amorphous InGaZnO4, In atom (bonded to 5 O and 1 H; to 6 O without the defect; 2.18 Å from the defect) at an O vacancy holding one H (charge +1; as H on metal; the missing O was bonded to 3 In and 1 Ga; nearest metals In at 2.1 Å, In at 2.2 Å, Ga at 2.3 Å, In at 2.3 Å and Ga at 3.3 Å) / LAK on r2SCAN geometries (remark: such values missed their lab check, which had only other elements; a learned potential made the glass) / ¹¹⁵In quadrupole coupling C_Q (eQV_zz/h): -114 MHz